1. amorphous InGaZnO4 generated with a cooling rate of 270 K/ps, O atom (bonded to 1 In, 1 Ga and 1 Zn; 4.00 Å from the defect) at interstitial H (charge +1; as a hydroxyl; nearest metals Ga at 2.3 Å, Zn at 2.5 Å, Zn at 2.7 Å, In at 2.8 Å and In at 3.5 Å): LAK on r²SCAN geometries (remark: such values missed their lab check; a learned potential made the glass; includes a lasting rearrangement of the glass) C_Q(¹⁷O) 5.48 MHz